Hf2Nb2In (space group I4/mmm, tetragonal), Sn atom occupying an In lattice site (SnIn), 1 out of 5 / r2SCAN+SOC / density of states within about 0.4 eV of the Fermi energy 0.835 states/eV per atom
Zn3GeTe2F6 (space group C2, monoclinic), neutral interstitial O (O_i), 36-atom host supercell / r2SCAN+D3(BJ)+SOC / computed widest DOS gap near the Fermi level E_F 2.000 eV / computed E_gap (HOMO-LUMO) 2.000 eV
AgNi2GaF8 (space group Cmmm, orthorhombic), neutral Ni monovacancy (VNi), 24-atom simulation cell, with respect to the elemental phases / rMS-RPBEl (remark: doubtful: it includes the strain energy of another functional's geometry) / E_form 2.05 eV
CeCoGeH (space group P4/nmm, tetragonal) / HSE06 / computed bandgap energy 0.00 eV
Ti3Cr3Si2 (space group R32, rhombohedral) / revTPSS (remark: doubtful: it includes the strain energy of another functional's geometry) / enthalpy of formation -0.41 eV per atom
IrPtSn4(101) surface (space group P4/mmm, tetragonal), 3.7 Å thick / r2SCAN+rVV10 / surface formation energy 0.96 J m⁻²
Mg2Cr2O7, (110) film, about 15 Å thick (on the ordered crystal's own axes), with Se for the outermost O / PBEsol / electron affinity χ 5.09 eV
La5In2As (space group I4/mcm), neutral As-on-In antisite, 32-atom cell / r2SCAN+SOC / density of states within about 0.4 eV of the Fermi energy 0.922 states/eV per atom